Computed values

Crystal & Space group & Case & experimental value & Method & Remark & γ_surf [J/m2] \\
\hline
tetragonal Ta2HfC3 & I4/mmm, No. 139 & (001) face, film thickness 13.5 Å & - & rev-vdW-DF2 & doubtful: it includes the strain energy of another functional's geometry & 2.0 \\
tetragonal ordered Zr0.5Ti0.5O2 & I-4m2, No. 119 & (100) face, film thickness 3.9 Å & - & GGA-PBE & - & 0.5 \\
trigonal Ti3CN2 & P-3m1, No. 164 & (10-10) face, film thickness 10.4 Å & - & LDA & doubtful: it includes the strain energy of another functional's geometry & 3.7 \\
IrSn4 & Ccce & (110) surface, 8.4 Å film & - & GGA-PBE & - & 0.7 \\
orthorhombic TiGeSi & Fdd2, No. 43 & (010) face, film thickness 8.5 Å & - & CHGNet 0.3.0 (machine-learned potential) & - & 0.9 \\
ferruccite (NaBF4) & Cmcm & (001) surface, 6.9 Å film & - & CHGNet 0.3.0+D3(BJ) (machine-learned potential) & - & 0.2 \\
gamma-TiCu & P4/nmm & (001) surface, 11.7 Å film & - & MACE-MPA-0 (machine-learned potential) & - & 2.2 \\
wurtzite GaP & P63mc, No. 186 & (11-20) face, film thickness 3.8 Å & GaP (zinc-blende, F-43m): surface energy = 1.9 J/m² ((110) face) & GGA-PBEsol & - & 0.7 \\
orthorhombic NiPdSi2 & Pmn21, No. 31 & (010) face, film thickness 10.7 Å & - & SevenNet-0 (machine-learned potential) & - & 1.1 \\
orthorhombic CrCS & Pmn21, No. 31 & (100) face, film thickness 4.3 Å & - & r²SCAN & doubtful: it includes the strain energy of another functional's geometry & 0.8 \\
β-Si3N4 & P63/m & (0001) surface, 7.3 Å film & Si3N4 (phase not stated): mean surface energy = 1.8 J/m² (clean powder) & PET-OMAD-S+D3(BJ) (machine-learned potential) & - & 3.2 \\
trigonal Ti2ZrN3 & P-3m1, No. 164 & (10-10) face, film thickness 5.3 Å & - & PW91 & doubtful: it includes the strain energy of another functional's geometry & 2.8 \\
orthorhombic ordered WGe0.5Si1.5 & Amm2, No. 38 & (010) face, film thickness 4.6 Å & - & GGA-PBEsol & - & 2.3 \\
trigonal Zn2MgO3 & P3m1, No. 156 & (11-20) face, film thickness 9.8 Å & - & PBE+D3(BJ) & doubtful: it includes the strain energy of another functional's geometry & 1.3 \\
SnSi2CGe2 & Imm2 & (100) surface, 3.6 Å film & - & GGA-PBEsol & - & 0.7 \\
tetragonal ordered CoGa0.5Al0.5 & P4/mmm, No. 123 & (110) face, film thickness 4.1 Å & - & SevenNet-l3i5 (machine-learned potential) & - & 1.6 \\
hexagonal K3P & P63/mmc, No. 194 & (10-11) face, film thickness 8.9 Å & - & PET-OMat-S (machine-learned potential) & - & 0.2 \\
rhombohedral VZrC2 & R-3m, No. 166 & (11-20) face, film thickness 4.7 Å & - & MACE-MPA-0 (machine-learned potential) & - & 2.7 \\
tetragonal CuLaOSe & P4/nmm, No. 129 & (100) face, film thickness 4.0 Å & - & LAK & doubtful: it includes the strain energy of another functional's geometry & 0.7 \\
trigonal Al3Ni2Co & P-3m1, No. 164 & (10-10) face, film thickness 17.5 Å & - & MACE-MPA-0 (machine-learned potential) & - & 2.0 \\
beta-Sn & - & (110) face, film thickness 8.4 Å & Sn (I41/amd): mean surface energy = 0.68 J/m² (at the melting point) & GGA-PBE & - & 0.5 \\
tetragonal ordered PbS0.5Se0.5 & P4/mmm, No. 123 & (110) face, film thickness 9.0 Å & - & LDA & doubtful: it includes the strain energy of another functional's geometry & 0.4 \\
In2GaAlAs3P & Cm & (010) surface, 4.1 Å film & - & PET-MAD-S 1.6 (machine-learned potential) & - & 0.6 \\
HfTiGe2Si2 & C2 & (100) surface, 8.8 Å film & - & MACE-MPA-0 (machine-learned potential) & - & 1.4 \\
Ti2C & R-3m & (11-20) surface, 4.6 Å film & - & PET-MAD-S 1.6 (machine-learned potential) & - & 3.2 \\
monoclinic Mo2Ti & P21/m, No. 11 & (010) face, film thickness 8.8 Å & - & EAM (force field) & - & 1.9 \\
WSiGe & Pmmn & (010) surface, 8.0 Å film & - & PET-OMat-S (machine-learned potential) & - & 1.7 \\
HfZrCN & P4/mmm & (110) surface, 9.2 Å film & - & GGA-PBEsol & - & 1.6 \\
orthorhombic TiSi & Cmmm, No. 65 & (010) face, film thickness 6.3 Å & - & WC & doubtful: it includes the strain energy of another functional's geometry & 1.3 \\
B1 ZnO & - & (110) face, film thickness 9.0 Å & - & r²SCAN & - & 1.7 \\
NiAs-type BiRh & - & (10-10) face, film thickness 3.6 Å & - & GGA-PBE & - & 0.9 \\
orthorhombic RbO & Immm, No. 71 & (100) face, film thickness 6.2 Å & - & r²SCAN & - & 0.5 \\